Calculated properties

- interstitial H near the interface of amorphous HfO2 on amorphous InGa3Zn2O8, 3.3 Å into the amorphous InGa3Zn2O8 from interface 2, bonded to 1 O at charge +1, bonded to 1 O at charge -1: HSE06 (remark: one site in one model; one charge is only metastable; the glass itself may hold the carrier; includes a wider rearrangement of the stack; the H stays a proton, with its electrons on the stack's own atoms; not converged with the cell's size; its depth differs with its charge; this method missed its lab check) (+1/-1) charge transition level above the VBM of amorphous InGa3Zn2O8 3.71 eV, trap level (+1/-1) below EC of a-InGa3Zn2O8 -0.85 eV, (+1/-1) charge transition level above the VBM of amorphous HfO2 3.55 eV, trap level (+1/-1) below EC of a-HfO2 2.00 eV
- Ga vacancy near the interface of Al2O3 on GaN(0001), 0.8 Å inside GaN from its Ga-polar (0001) interface with Al2O3 (interface 1), bonded to 3 N and 1 O: HSE06 (remark: one site in one model) net magnetic moment (spin only) in charge state -2 1 μB, d(N–N), shortest across the vacancy in the -2 charge state 3.46 Å, peak single-atom spin from Hirshfeld population analysis, on N, in the -2 charge state 0.75 μB
- zirconium(III) nitride (Fm-3m, No. 225), freestanding 0.65-nm-thick (110)-oriented thin film, at 300 K, for charge transport in the [001] direction in a slab of 4 atomic planes: r2SCAN (remark: not checked against measurements; magnetic here, unlike the bulk, perhaps spuriously; functionals differ widely on its moments) ballistic conductance normalised to width 6.30 G₀/nm, G_ballistic/A 0.754 ×10¹⁵ S/m², conductance per unit cross section relative to bulk in the ballistic limit 0.718, conductivity ratio σ/σ_bulk assuming equal, constant relaxation times 0.445, G↑/(G↑ + G↓) in the ballistic limit (↑ = majority spin) 49 %
- HfCl4 on TiN(111) with the next N layer replaced by a full layer of F, molecular adsorption, coverage 1.08 nm⁻²: r2SCAN+rVV10 (remark: an idealized termination; at best metastable, as a reacted form is lower in r2SCAN+rVV10) smallest interatomic distance between non-bonded adsorbate Hf and surface F atoms 3.40 Å, largest Hf-Cl bond length change upon adsorption 0.003 Å
- dissociation of adsorbed CCOH into adsorbed CCO and H on Ru(0001): RPBE//rev-vdW-DF2 (remark: not checked against measurements) ΔrE for separately adsorbed species -0.77 eV
- thermal ALD of MoSi2 on Si-terminated tetragonal MoSi2(112) from Mo((CH3)3CN)2(N(CH3)2)2, then SiH3N(CH3)2, doses: 10 Pa for 2 s then 100 Pa for 10 s, with 5 s purges: a mean-field microkinetic model on rev-vdW-DF2 (worse than guessing on published processes) (remark: this model missed its lab check; growth from the precursor alone may be false; the model has no sink for the precursor's carbon, so any that stays limits growth; saturation is unsure, as dense layers rebuild the surface; no growth of MoSi2, with solid Si3N4 favoured; that may be false, as this functional puts deposition too far uphill; not yet steady) net growth per cycle (GPC) of Mo at 200 °C 0.011 atoms/nm², net growth per cycle (GPC) of Si at 200 °C 0.022 atoms/nm²
- N(CH3)2 adsorbed on Mo(111): rev-vdW-DF2 (remark: this method missed its lab check) formation energy referenced to gas-phase CH4, NH3 and H2 0.52 eV
- a free-standing (001) film of 6 cation layers cut from monoclinic (P21/c) ZrO2, with 1 NH3 taken up on each face per 27 Å² cell: r2SCAN on r2SCAN+rVV10 geometries (remark: not checked against measurements) surface energy per unit area (mean of both faces, relative to the crystal and free NH3 at 0 K) 0.81 J m⁻², ΔE vs. bulk m-phase (P21/c) and free NH3 at 0 K 225.3 meV per cation, ΔE_ads per NH3 vs. the bare slab (exothermic if negative) -1.295 eV